Formula & Case & Theory & Remark & Mean titanium–ligand distance [angstrom] & Smallest nearest-neighbor distance around Ti [angstrom] & Effective co-ordination number of titanium & Largest Ti displacement magnitude u_max from ideal positions [angstrom] & Mean vanadium–ligand distance [angstrom] & Smallest nearest-neighbor distance around V [angstrom] \\
\hline
Y/V co-substituted anatase TiO₂ with 1 Y and 1 V on the Ti sublattice per 16 f.u. & most stable of the configurations tested, unstressed, P1 space group & r²SCAN+rVV10 & not checked against measurements & 1.942 & 1.771 & 5.8 & 0.28 & 1.795 & 1.626 \\